With PET-MAD-S 1.6 (machine-learned potential), we obtain for AlSnS2F (P4/mmm) an elastic stiffness coefficient c44 of 53.23 GPa. Calculations on NbTaCN (Cm) with GGA-PBEsol yield a DOS within ~0.2 eV of EF of 0.523 states/eV per atom and a mean Fermi speed of 3.362 10⁵ m/s. With r2SCAN meta-GGA, we obtain for MoNbN2 (P-3m1) (remark: doubtful: the cell's symmetry or starting geometry may have kept it from a lower structure) a ΔEf of -0.81 eV per atom. With PET-OMat-S (machine-learned potential), we obtain for Sn3C2Ge (P63mc) (-0.75% biaxial strain in the (0001) plane) a volume of 20.2 Å³ per atom. Calculations on Rb6SbPTe8 (Amm2) with PET-OMat-S (machine-learned potential) yield a volume of 44.9 Å³ per atom. Calculations on Mn2PtGa (Pmmm) (+2% uniaxial strain along [010], other dimensions held) with MACE-MPA-0 (machine-learned potential) yield an elastic strain energy of 3.439 meV/atom and a σ (uniaxial, tension positive) of 3.880 GPa. With PET-OMAD-S (machine-learned potential), we obtain for Ta4B3 (R3m) a ΔEf of -0.51 eV per atom. With MACE-MPA-0+D3(BJ) (machine-learned potential), we obtain for Sn3Ge5 (Pm) (+3% shear strain between [100] and [010]) an elastic strain energy of 1.761 meV/atom and a shearing stress (τ) of 0.702 GPa.